| compound | symmetry | system | method | result |
|---|---|---|---|---|
| SiO2 | R32 | - | r2SCAN, for one domain at 0 K | unsigned longitudinal piezoelectric modulus d in the c direction 0.0 pC/N |
| Ba₅Zr₂Ti₂NbN₁₀ | P4 | wavelength: 1550, thickness: 10 | r2SCAN+rVV10 | minimum plasma energy over polarizations 1.16 eV; second-highest principal plasma energy divided by the highest 1; energy width ΔE of the transparent range above the lowest plasmon resonance 1.41 eV; R(1550 nm) 51 %; Q_LSP (−ε′/ε″) at 1550 nm 0.12; perceptual lightness L* 56 |